Formula & Case & Method & Remark & 250 °C desorption rate constant of the gaseous product, as log10(k/s⁻¹) & Base-10 logarithm of the reactive sticking coefficient, 250 °C \\
\hline
model SiOCH: methylated a-SiO$_{2}$, 2.8 Si-CH$_{3}$ nm⁻², 1.4 OH nm⁻² & reaction C3H9Si* + H2 → C3H10Si + H* at a full inhibitor layer of (diethylamino)trimethylsilane (bound by SiMe3(NEt2) + H* → SiC3H9* + C4H11N; 0.7 per nm²), in-plane cell area 1.45 nm², pressure of the gas 10 Pa & transition-state theory on r2SCAN+rVV10 & this method missed its lab check on layers' densities and losses; one patch of a glass that a learned potential made; the slab may have a lower form & 12.4 & -27.4 \\